{"formula": "(11-20) Ba2Ga3Si surface", "sg": "P-6m2, No. 187", "case": "t_film = 8.6 Å", "xc": "GAM", "density of states N(E) averaged over approximately EF ± 0.2 eV [states/eV per atom]": 0.627}
{"formula": "(10-10) Ti6MnP2 surface", "sg": "P-62m, No. 189", "case": "t_film = 17.6 Å", "xc": "PBEsol", "work function [eV]": 3.76}
{"formula": "ScNiGa5", "sg": "P4/mmm, No. 123", "case": "Ga(Ni)^0 center, 28-atom supercell", "xc": "PBEsol", "density of states N(E) averaged over approximately EF ± 0.4 eV [states/eV per atom]": 0.366}
{"formula": "(100) TaWAu surface", "sg": "P4/nmm, No. 129", "case": "t_film = 8.2 Å", "xc": "PBEsol", "work function [eV]": 4.35}